## hexagonal ZnO (P63mc) with Ce substituting for 2.78% of the Zn atoms (1.2×10²¹ cm⁻³), neutral dopants repeated periodically, r2SCAN lattice constants of the undoped host, site symmetry m (Cs), SOC neglected
TASK on r2SCAN geometries results
remark: not checked against measurements; another form is close in energy, and other methods may prefer it
share of the conduction band edge on Ce: 1.9 %
spin splitting of the conduction band edge (minority minus majority): 0.022 eV